## Ba4Zr3O10 (I4/mmm), F on O's site, site 4e at 0 0 0.21
HSE06 results
remark: further charges may be stable
transition level above valence band (+1/0): 4.69 eV
transition level below conduction band (+1/0): 0.00 eV

## monoclinic MgCu2SiSeS3 (Cm), silicon monovacancy
r2SCAN with HSE06 band edges results
remark: further charges may be stable
unpaired electrons (charge +2): 0.00
unpaired electrons (charge +1): 1
unpaired electrons (charge 0): 0.00
unpaired electrons (charge -1): 3
unpaired electrons (charge -2): 2
unpaired electrons (charge -3): 1